Formula; Space group; Case; Method; Result
Nb2RuAl3 (10-10); P63/mmc, No. 194; t_film = 13.4 Å; hybrid DFT (HSE06); computed band gap 0.00 eV
LaYS3; P21/m; -; hybrid DFT (HSE06); "computed widest gap near the Fermi level 1.732 eV; computed gap between filled and empty levels 1.732 eV"
MoNiAu2; P4mm, No. 99; -; PET-OMat-S (machine-learned potential); "elastic constant C44 34.87 GPa; Poisson's ratio (Hill average) 0.389; longitudinal speed of sound in a polycrystal 3.851 km/s; transverse speed of sound in a polycrystal 1.639 km/s; elastic Debye temperature 221.4 K"
Ta2Nb2Ru; C2/m, No. 12; -; hybrid DFT (HSE06); density of states within about 0.4 eV of the Fermi level 0.490 states/eV per atom